Crystal	Space group	System	Functional	Result	experimental value
Ti5W4Al2B4C5	P63/mmc	-	DFT-r2SCAN	density 8.66 g/cm³; energy above competing phases 33 meV/atom; cohesive energy 6.94 eV/atom; states at Fermi level 0.36 per eV per atom	-
AsC₂Na₃	#166	-	a learned potential, on a structure that the potential relaxed and DFT didn't	volume by a learned potential, on a structure that it relaxed and DFT didn't 19.35 Å³ per atom; formation energy by a learned potential, on a structure that it relaxed and DFT didn't -0.309 eV per atom; energy above rivals by a learned potential, on a structure that it relaxed and DFT didn't 34 meV per atom	-
B20 CoSi (110)	-	spin polarisation off	DFT-r2SCAN	surface energy 2.2 J/m²	-
BaHLuO₂	#1	-	DFT-r2SCAN	volume 16 Å³ per atom	-
Al₂CdP₄Si	#7	-	r2SCAN+rVV10	formation energy -0.5 eV per atom	-
Co₂NbScSi₂	#31	-	DFT-r2SCAN	shear modulus 99 GPa; Young's modulus 250 GPa	-
Al5P3Te3	P63	-	DFT-r2SCAN	formation energy -0.6 eV per atom	-
Ru₂TaTi	#225	-	DFT-r2SCAN	formation energy -0.6 eV per atom	-
FeTcV₂ (211)	#225	-	DFT-r2SCAN	work function 4.1 eV	-
GaPt₃Sb	#129	-	DFT-r2SCAN	volume 18 Å³ per atom	-
Ag	P4132	-	r2SCAN+rVV10	calculated band gap 0.0 eV	Ag (Fm-3m): band gap = 0 eV (a metal, no gap)
In₂La₃O₁₂Sr₂Ta	#2	-	DFT-r2SCAN	electronic permittivity by r2SCAN 4.28	-